Simulation summary

baddeleyite-type hafnium oxide, La-on-Hf substitution, charge +2, spin 3/2, about C1 symmetry, nucleus: Hf with 7 O at 2.05 to 2.18 Å, 7.86 Å from the atom with the most spin; HSE (remark: a lower, rearranged state exists; the isotropic part lacks core polarization); isotropic component of the ¹⁷⁷Hf hyperfine tensor -8.54 MHz; axial part (A∥ − A<sub>iso</sub>)/2 of the ¹⁷⁷Hf hyperfine tensor 0.25 MHz
zircon-type hafnium silicate, N–Al complex (N<sub>O</sub>–Al<sub>Si</sub>), charge +3, spin 1/2, about C1 symmetry, nucleus: Hf with 8 O at 2.07 to 2.64 Å, 3.44 Å from the atom with the most spin; DD-PBE0 on HSE06 geometries (remark: the isotropic part lacks core polarization); isotropic component of the ¹⁷⁷Hf hyperfine tensor 5.17 MHz; axial part (A∥ − A<sub>iso</sub>)/2 of the ¹⁷⁷Hf hyperfine tensor 1.32 MHz
monoclinic zirconia, Hf–C complex (Hf<sub>Zr</sub>–C<sub>O</sub>), charge +3, spin 1/2, on the O site with 3 Zr at a mean 2.09 Å, about C1 symmetry, nucleus: Hf with 6 O at 2.03 to 2.30 Å and 1 C at 2.46 Å, part of the defect, 2.46 Å from the atom with the most spin; HSE (remark: the isotropic part lacks core polarization); isotropic component of the ¹⁷⁷Hf hyperfine tensor 62.8 MHz; axial part (A∥ − A<sub>iso</sub>)/2 of the ¹⁷⁷Hf hyperfine tensor 6.61 MHz
HfZrO4 (space group Pc), W on Hf's site next to a vacancy of Zr, polar orthorhombic phase, Hf and Zr in alternate (001) planes, charge -3, spin 1/2, about C1 symmetry, nucleus: Hf with 7 O at 1.98 to 2.36 Å, 3.74 Å from the atom with the most spin; HSE (remark: hardly checked against measurements for such a metal; the isotropic part lacks core polarization); isotropic component of the ¹⁷⁷Hf hyperfine tensor 3.52 MHz; axial part (A∥ − A<sub>iso</sub>)/2 of the ¹⁷⁷Hf hyperfine tensor 0.46 MHz
wurtzite AlN (space group P63mc), Hf on Al's site next to Zn on Al's site, charge +1, spin 1/2, about Cs symmetry, nucleus: Hf with 5 N at 2.02 to 2.94 Å, part of the defect, 4.98 Å from the atom with the most spin; DD-PBE0 on HSE06 geometries (remark: the isotropic part lacks core polarization); isotropic component of the ¹⁷⁷Hf hyperfine tensor 10.1 MHz; axial part (A∥ − A<sub>iso</sub>)/2 of the ¹⁷⁷Hf hyperfine tensor 1.00 MHz